Within PET-MAD-S 1.6 (machine-learned potential), NaAlSi [P4/nmm] (+1.5% uniaxial strain along [001]) is found to have a lowest optical phonon frequency at Γ (imaginary shown as negative) of 127.7 1/cm.